First-principles data

When PbCaSr (Pnma, #62) is calculated with hybrid DFT (HSE06), the lattice thermal conductivity along the most conductive direction at 300 K from the Boltzmann transport equation with HSE06 is 1.45 W/mK.
We ran r²SCAN+U on olivine-type MgLiAsO4 and found that its calculated band gap is 4.57 eV.
We ran a photodiode's simulation (drift-diffusion, with HSE06's gap and carriers and r²SCAN+rVV10's spectrum) on cristobalite-like GeSe2 (I-42d, #122) (wavelength: 980, thickness: 1500, diameter: 30, bias: 3, gap: HSE06, bands: hse06) and found that its quantum efficiency under 980 nm illumination is 0.00 % and its bandwidth-efficiency product is 0.00 GHz.
When CaHoV2O6 (P21) is calculated with r²SCAN+U, the V/N is 10.9 A^3/atom.
When SnV3 (Cmcm, #63) is calculated with DFT (r2SCAN), the spectral bandwidth of optical hyperbolicity is 0.00 eV, the chroma C* is 3, the L* value is 78.1, the CIE a* is 2, the b* component in CIE L*a*b* color space is 2 and the lowest plasma energy ħω_p over all polarisations is 2.46 eV.
When Co3Fe2Ge (P-3m1, #164) is calculated with DFT (r2SCAN), the site magnetic moment (max.) is 3.13 μB, the μ_0M_s is 1.84 T, the Fermi-level spin polarization magnitude is 69 % and the energy change from FM to the most stable non-FM ordering is 99 meV per magnetic atom.
When In7Sn2 (P-31m) is calculated with Meep, on r²SCAN, the ER of the wire-grid polarizer (WGP) at 248 nm is 14.1 dB and the WGP transmittance at 248 nm is 52 %.
When SnRh2Ba2(001) (Immm, #71) is calculated with r²SCAN+rVV10, the WF is 1.83 eV.
We ran r²SCAN+U+rVV10 on MoMnTeO6 (P2_12_12, #18) and found that its compression modulus is 67 GPa.
When Ga2Ac2Te (R-3m, #166) is calculated with rev-vdW-DF2, the calculated band gap is 0.00 eV.
We ran DFT (r2SCAN) on Ni5La2B4 (C2/m, #12) and found that its E_f is -0.48 eV/atom.
We ran HSE06, on the structure from r²SCAN+U on MnAsO4 (P2_1/c, #14) and found that its ε_∞ is 3.82.
When Pd3B (C2/m, #12) is calculated with r²SCAN, for the best-conducting or the mean polarisation (remark: above a zero of ε1 at 3.75 eV that is too damped to count), the energy of the first plasmon for the polarisation of highest conductivity or averaged over polarisations is 22.54 eV.
We ran Boltzmann equation in r²SCAN+rVV10, with Au's mass set to 127.6 on Y4AuTe3 (R-3m) (temperature: 300, mass of: Au, mass: 127.6) (remark: without scattering by electrons; metallic, and in good metals electrons carry most of the heat; the lattice part leaves out scattering by electrons, so may be too high) and found that its phonon thermal conductivity along the b axis at T = 300 K from r²SCAN Boltzmann transport calculations with the mass of one atomic species modified is 5.49 W/mK and its c-axis lattice thermal conductivity at 300 K from the Boltzmann transport equation in r2SCAN with the atomic mass of one element altered is 6.31 W/mK.
When Au2HgIn2Sn (R3m) is calculated with anisotropic Eliashberg theory in r²SCAN, the T_c (anisotropic Eliashberg, r2SCAN) is 1.0 K.
We ran DFT (r2SCAN) on Co2FeSc(01-12) (R-3m, #166) and found that its WF is 3.98 eV.
When ZnNa2GeO4 (Pc, #7) is calculated with HSE06, with r²SCAN's spin-orbit correction, the calculated band gap energy E_g of the photodiode material is 4.56 eV.
We ran AMSET without the carriers' screening of phonons (r²SCAN's bands fitted to HSE06's, with spin-orbit coupling) on SnPb2SrTe4 (R-3m, #166) (temperature: 900, bands: hse06, carriers: holes, doping: 19) and found that its Seebeck coefficient calculated with AMSET at 900 K and a hole concentration of 10¹⁹ cm⁻³ is 345 μV K⁻¹, its AMSET-calculated p-type power factor maximized over carrier concentration at 900 K is 3.1 μW/(cm K²), its p-type PF_max (AMSET, best axis, 900 K) is 3.8 μW/(cm K²), its p-type power factor anisotropy at 900 K (AMSET, best-axis peak over worst-axis value at the same doping) is 1.3 and its ZT_max (p-type, T = 900 K, κ_ph assumed) is 0.22.
When Ti4HfN4 (I4/m, #87) is calculated with DFT (r2SCAN), the unscreened plasma frequency ω_p from the r²SCAN functional is 4.16 eV, the r2SCAN square-wire resistivity ρ (w = 8 nm, T = 300 K) is 49.6 uOhm cm, the phonon-limited resistivity at 77 K from the Ziman formula (r2SCAN) is 3.23 uOhm cm, the Drude relaxation time at 300 K (r2SCAN) is 6.9 fs, the temperature coefficient of the phonon-limited resistivity at 300 K in r2SCAN is 0.449 % per K and the resistivity ratio of the least conductive to the most conductive direction at the r2SCAN level is 1.15.
We ran DFT (r2SCAN) on Sn2La4Sb (I-42d, #122) (remark: the magnetic order is undecided) and found that its net magnetic moment μ is 0.10 μB/atom.
We ran r²SCAN, with independent particles on GdAg2In (Fm-3m) and found that its imaginary refractive index k of the film at 193 nm is 1.82 and its optical constant n of the film at a wavelength of 193 nm is 1.06.
When GeSb4Se4 (P-3m1, #164) is calculated with r²SCAN+rVV10, the D_calc is 5.94 g/cm³, the energy above the lowest-energy combination of other phases is 36 meV per atom, the cohesive energy per atom is 3.07 eV/atom and the N(E_F) is 0.01 per eV per atom.
We ran G0W0 with spin-orbit coupling on NbTiBiO6 (Pna2_1, #33) and found that its calculated band gap is 3.74 eV.
We ran r²SCAN+rVV10 on CrSi2-type Sn2Hf and found that its modulus of elasticity in shear is 66 GPa and its elastic modulus is 163 GPa.
When Sn2Pr (Cmmm, #65) is calculated with DFT (r2SCAN), the modulus of elasticity in shear is 31 GPa and the elastic modulus is 77 GPa.
We ran DFT (r2SCAN) on CuSr2GeSi2(111) (Fmmm, #69) and found that its WF is 3.04 eV.
When Rh2O3(II)-type In2O3 is calculated with hybrid DFT (HSE06), the lattice thermal conductivity along the most conductive direction at 300 K from the Boltzmann transport equation with HSE06 is 10.89 W/mK and the HSE06 isotope effect P = κ_pure/κ_nat − 1 on the lattice thermal conductivity at 300 K is 0.18 %.
We ran phonons at Γ and the response to a field (r²SCAN+rVV10) on BaGa2SiSe6 (P1) and found that its ε_s (AMSET input) is 12.8 and its effective polar-optical-phonon (POP) energy is 16 meV.
When AlMnEr (Imma, #74) is calculated with DFT-PBEsol, the maximum spin polarization of the phonon-limited current over all directions is 22 %, the magnitude of the average transport spin polarization (electron–phonon scattering only) is 0.00 % and the electron-phonon resistivity at 300 K along the direction of highest conductivity is 49.96 uOhm cm.
When BaTe2O6 (Cmcm, #63) (temperature: 300, mass of: Ba, mass: 24.0) is calculated with Boltzmann equation in r²SCAN, with Ba's mass set to 24, the orientation-averaged phonon thermal conductivity at 300 K from the Boltzmann transport equation using r²SCAN and a modified mass for one element is 2.38 W/mK, the largest eigenvalue of κ_lat (r2SCAN, phonon BTE, T = 300 K, one element's mass altered) is 3.60 W/mK, the lattice thermal conductivity along the least conductive direction at 300 K (BTE, r2SCAN, one element's atomic mass modified) is 0.86 W/mK, the ratio of κ_ph along the most conductive direction to that along the least conductive at 300 K with one element assigned a different mass (Boltzmann transport, r²SCAN meta-GGA) is 4.18, the isotopically pure average lattice thermal conductivity at 300 K (r2SCAN, BTE, one element's mass changed) is 2.39 W/mK and the average phonon linewidth-to-frequency ratio at 300 K from the r2SCAN Boltzmann transport equation with the mass of one element modified is 3.92 %.
We ran PBEsol with the coupling to phonons on Pd4Sr2As3 (I-4m2, #119) and found that its electronic heat capacity coefficient γ_el is 11.95 mJ/(mol K²).
When Mn3As2O8 (I-4, #82) (temperature: 300) is calculated with hybrid DFT (HSE06), the proportion of heat-carrying phonon scattering due to 4-phonon interactions at 300 K (Peierls-Boltzmann equation, HSE06 hybrid functional) is 17.7 % and the mean free path above which phonons carry half of the heat at 300 K (Boltzmann transport, HSE06) is 10.2 nm.